According to PBEsol on HSE06 geometries, C at the O position (C_O) in monoclinic zirconium(IV) oxide (charge +1, spin 1/2, on the O site with 3 Zr at a mean 2.09 Å, about C1 symmetry, nucleus: Zr with 6 O at 2.08 to 2.26 Å and 1 C at 2.29 Å, 2.29 Å from the atom with the most spin) (remark: this charge is never the stable one) has an e²qQ/h (⁹¹Zr) of -52.3 MHz and a Voronoi atomic spin population ρ of 0.021 electrons. At the HSE06 level, Ga on Hf's site in HfZrO4 (Pc) (polar orthorhombic phase, Hf and Zr in alternate (001) planes, charge 0, spin 1/2, about C1 symmetry, nucleus: Zr with 7 O at 2.01 to 2.36 Å, 2.36 Å from the atom with the most spin) (remark: a lower, rearranged state exists) shows an e²qQ/h (⁹¹Zr) of -47.3 MHz, a nuclear quadrupole coupling asymmetry η of 0.36, a Voronoi atomic spin population ρ of -0.008 electrons, a s-orbital spin population in the atom's PAW sphere of -0.001 electrons and a d-orbital spin population in the atom's PAW sphere of -0.005 electrons.